HISS gives a Ge dangling bond (backed by two Si and one Ge) with added NH2 near the interface of SiO2 on relaxed Si0.5Ge0.5(001) (located in Si₀.₅Ge₀.₅, interface 1 at a distance of 0.9 Å) (remark: one site in one model; shallow levels aren't counted; a lower structure may be missing; the passivant also bonds to other atoms; its rebonding leaves an atom further out short of a bond) an energetically favoured charge state with EF at the top of the Si₀.₅Ge₀.₅ valence band of 1 e and a thermodynamically stable charge state at EF = E_CBM in Si₀.₅Ge₀.₅ of 0.00 e.